Calculated properties

Within r2SCAN+rVV10, CuTe2I (space group P21/c) is found to have a formation energy per atom of -0.14 eV/atom.
Within r2SCAN, SnTiCu2 (space group P6_3/mmc, No. 194) is found to have a formation energy per atom of -0.12 eV/atom.
CoFeP2 (space group Pmn2_1, No. 31) was studied in r2SCAN, where its formation energy per atom equals -0.48 eV/atom.
Within r2SCAN, SiP2O7 (space group P63/m) is found to have a formation energy per atom of -2.50 eV/atom.
Within r2SCAN, AlGaSiO5 (space group P-1, No. 2) is found to have a formation energy per atom of -2.81 eV/atom.
Within r2SCAN, OsErSi (space group P-62m, No. 189) is found to have a formation energy per atom of -0.75 eV/atom.
Within r2SCAN, MnMg2LiH6 (space group Fm-3m, No. 225) is found to have a formation energy per atom of -0.26 eV/atom.
NbSe2Cl2 (space group C2/m) was studied in r2SCAN+rVV10, where its formation energy per atom equals -1.17 eV/atom.
Within r2SCAN, Co5MnGe2 (space group P4/mmm, No. 123) is found to have a formation energy per atom of -0.15 eV/atom.
NiPrAs2 (space group P2_1/m, No. 11) was studied in PBEsol, where its formation energy per atom equals -0.91 eV/atom.
Within r2SCAN, Al4Ni3Co2 (space group C2/m, No. 12) is found to have a formation energy per atom of -0.56 eV/atom.
Within r2SCAN, BaNiSn (space group Pnma) is found to have a formation energy per atom of -0.33 eV/atom.
Sr2BeBr6 (space group C2) was studied in r2SCAN+rVV10, where its formation energy per atom equals -1.95 eV/atom.
BaLuInTe4 (space group Pnma) was studied in r2SCAN+rVV10, where its formation energy per atom equals -1.31 eV/atom.
ThGe (space group Fm-3m, No. 225) was studied in r2SCAN, where its formation energy per atom equals -0.91 eV/atom.
Within r2SCAN+rVV10, RhBiF8 (space group P-1, No. 2) is found to have a formation energy per atom of -1.90 eV/atom.
Ru2YSi2 (space group I4/mmm, No. 139) was studied in r2SCAN, where its formation energy per atom equals -0.97 eV/atom.
SnCaAs2 (space group I4/mcm, No. 140) was studied in r2SCAN+rVV10, where its formation energy per atom equals -0.68 eV/atom.
BaAsS3 (space group P2_1/c, No. 14) was studied in r2SCAN+rVV10, where its formation energy per atom equals -1.14 eV/atom.
Cs2SiSe3 (space group C2/m, No. 12) was studied in r2SCAN, where its formation energy per atom equals -1.19 eV/atom.
BiTlO2 (space group I-4, No. 82) was studied in r2SCAN+rVV10, where its formation energy per atom equals -1.00 eV/atom.
AlInS3 (space group Pnma, No. 62) was studied in r2SCAN+rVV10, where its formation energy per atom equals -1.01 eV/atom.
ZrTeSe (space group P21/m) was studied in optB86b-vdW, where its formation energy per atom equals -1.12 eV/atom.
Within r2SCAN, Pd3Rh4Mg4P6 (space group Pm-3n, No. 223) is found to have a formation energy per atom of -0.72 eV/atom.